HfZrO4 (Pc), Ga on Hf's site, polar orthorhombic phase, Hf and Zr in alternate (001) planes, charge -2, spin 1/2, about C1 symmetry, nucleus: O with 2 Zr at 2.06 to 2.16 Å and 1 Hf at 2.09 Å, 2.67 Å from the atom with the most spin
functional: DD-PBE0 on HSE06 geometries
remark: this charge is never the stable one
¹⁷O hyperfine coupling (Axx + Ayy + Azz)/3: -35.2 MHz
electron–nuclear dipolar coupling constant T for ¹⁷O (A∥ = A_iso + 2T): -3.51 MHz
∫(ρ↑ − ρ↓) dV over the atom's Voronoi cell: 0.044 electrons

rutile TiO2 (P42/mnm), W on Ti's site, charge +1, spin 1/2, about D2h symmetry, nucleus: O with 3 Ti at 1.94 to 1.99 Å, 3.49 Å from the atom with the most spin, mean of 4 alike
functional: DD-PBE0 on HSE06 geometries
¹⁷O hyperfine coupling (Axx + Ayy + Azz)/3: -0.64 MHz
electron–nuclear dipolar coupling constant T for ¹⁷O (A∥ = A_iso + 2T): -0.18 MHz
¹⁷O NQCC: 1.40 MHz
∫(ρ↑ − ρ↓) dV over the atom's Voronoi cell: 0.000 electrons

α-quartz silica, P-for-O substitution (P_{O}), charge 0, spin 1/2, about C1 symmetry, nucleus: O with 2 Si at 1.61 to 1.62 Å, 3.01 Å from the atom with the most spin
functional: DD-PBE0 on HSE06 geometries
¹⁷O hyperfine coupling (Axx + Ayy + Azz)/3: -8.21 MHz
electron–nuclear dipolar coupling constant T for ¹⁷O (A∥ = A_iso + 2T): -2.85 MHz
¹⁷O NQCC: -5.13 MHz
∫(ρ↑ − ρ↓) dV over the atom's Voronoi cell: 0.020 electrons

wurtzite ZnO (P63mc), vacancy of O next to a vacancy of O, charge +1, spin 1/2, about C1 symmetry, nucleus: O with 4 Zn at 1.94 to 1.99 Å, 1.94 Å from the atom with the most spin, mean of 2 alike
functional: r2SCAN on HSE06 geometries
remark: this charge is never the stable one; in a test radical the isotropic part was over 25% off the all-electron value
¹⁷O hyperfine coupling (Axx + Ayy + Azz)/3: -18.5 MHz
electron–nuclear dipolar coupling constant T for ¹⁷O (A∥ = A_iso + 2T): -4.34 MHz

monoclinic ZrO2 (P21/c), vacancy of O, charge +1, spin 1/2, on the O site with 3 Zr at a mean 2.09 Å, about C1 symmetry, nucleus: O with 4 Zr at 2.12 to 2.36 Å, 4.43 Å from the atom with the most spin
functional: DD-PBE0 on HSE06 geometries
¹⁷O hyperfine coupling (Axx + Ayy + Azz)/3: -6.18 MHz
electron–nuclear dipolar coupling constant T for ¹⁷O (A∥ = A_iso + 2T): -3.69 MHz
¹⁷O NQCC: -0.64 MHz
∫(ρ↑ − ρ↓) dV over the atom's Voronoi cell: 0.061 electrons

monoclinic gallium oxide, pair made of interstitial O and interstitial O (Oᵢ–Oᵢ), charge +1, spin 1/2, about C1 symmetry, nucleus: O with 1 O at 1.43 Å and 1 Ga at 1.86 Å, part of the defect, 2.53 Å from the atom with the most spin
functional: PBEsol on HSE06 geometries
remark: this charge is never the stable one
¹⁷O hyperfine coupling (Axx + Ayy + Azz)/3: -1.53 MHz
electron–nuclear dipolar coupling constant T for ¹⁷O (A∥ = A_iso + 2T): -8.39 MHz
¹⁷O NQCC: -18.2 MHz
∫(ρ↑ − ρ↓) dV over the atom's Voronoi cell: 0.048 electrons

hafnium oxide (#29), oxygen–hafnium divacancy (V_{O}–V_{Hf}), charge -3, spin 1/2, on the O site with 3 Hf at a mean 2.10 Å, about C1 symmetry, nucleus: O with 3 Hf at 2.05 to 2.16 Å, 2.11 Å from the atom with the most spin
functional: DD-PBE0 on HSE06 geometries
remark: the electron may be partly the host's own
¹⁷O hyperfine coupling (Axx + Ayy + Azz)/3: -9.23 MHz
electron–nuclear dipolar coupling constant T for ¹⁷O (A∥ = A_iso + 2T): -1.47 MHz
¹⁷O NQCC: 2.28 MHz
∫(ρ↑ − ρ↓) dV over the atom's Voronoi cell: 0.037 electrons

alpha-alumina, Mg-for-Al substitution (Mg_{Al}), charge +1, spin 1, about C1 symmetry, nucleus: O with 4 Al at 1.87 to 2.02 Å, 2.48 Å from the atom with the most spin
functional: PBEsol on HSE06 geometries
¹⁷O hyperfine coupling (Axx + Ayy + Azz)/3: -5.33 MHz
electron–nuclear dipolar coupling constant T for ¹⁷O (A∥ = A_iso + 2T): -13.0 MHz
¹⁷O NQCC: -1.20 MHz
∫(ρ↑ − ρ↓) dV over the atom's Voronoi cell: 0.163 electrons

hafnium silicate (#141), Ge-for-Hf substitution (Ge_{Hf}), charge -1, spin 1/2, about C2v symmetry, nucleus: O with 1 Si at 1.62 Å, 1 Ge at 2.17 Å and 1 Hf at 2.18 Å, 2.17 Å from the atom with the most spin, mean of 2 alike
functional: HSE
remark: this charge is never the stable one
¹⁷O hyperfine coupling (Axx + Ayy + Azz)/3: -94.5 MHz
electron–nuclear dipolar coupling constant T for ¹⁷O (A∥ = A_iso + 2T): -12.4 MHz
¹⁷O NQCC: 3.54 MHz
asymmetry parameter η: 0.85
∫(ρ↑ − ρ↓) dV over the atom's Voronoi cell: 0.081 electrons
local s-channel spin population (PAW-sphere projection): 0.011 electrons

IGZO (#10), Sb-for-Ga substitution (Sb_{Ga}), Ga and Zn ordered in rows, charge +1, spin 1/2, about Cs symmetry, nucleus: O with 1 Sb at 2.02 Å and 3 In at 2.25 to 2.27 Å, 2.02 Å from the atom with the most spin
functional: r2SCAN on HSE06 geometries
remark: this charge is never the stable one; in a test radical the isotropic part was over 25% off the all-electron value
¹⁷O hyperfine coupling (Axx + Ayy + Azz)/3: -86.9 MHz
electron–nuclear dipolar coupling constant T for ¹⁷O (A∥ = A_iso + 2T): -14.2 MHz

rutile germanium dioxide, pair made of an O vacancy and a N-for-O substitution (V_{O}–N_{O}), charge +2, spin 1/2, about C2v symmetry, nucleus: O with 3 Ge at 1.88 to 1.92 Å, 2.58 Å from the atom with the most spin, mean of 4 alike
functional: PBEsol on HSE06 geometries
¹⁷O hyperfine coupling (Axx + Ayy + Azz)/3: -4.97 MHz
electron–nuclear dipolar coupling constant T for ¹⁷O (A∥ = A_iso + 2T): -6.51 MHz
¹⁷O NQCC: 7.26 MHz
∫(ρ↑ − ρ↓) dV over the atom's Voronoi cell: 0.035 electrons